Simulation summary

With PBEsol on HSE06 geometries, we obtain for the point defect Cr(B) in c-BN (charge -1, spin 2, about Cs symmetry, nucleus: Cr with 4 N at 1.84 to 1.87 Å, part of the defect and with the most spin) (remark: not checked against measurements) a ⁵³Cr quadrupole coupling constant of -41.1 MHz. With r2SCAN on HSE06 geometries, we obtain for the point defect Cr(Ti) in tetragonal SrTiO3 (charge +1, spin 1/2, about C1 symmetry, nucleus: Cr with 6 O at 1.75 to 2.11 Å, part of the defect and with the most spin) (remark: not checked against measurements; some of the distortion may be the host's own) a ⁵³Cr quadrupole coupling constant of -4.97 MHz.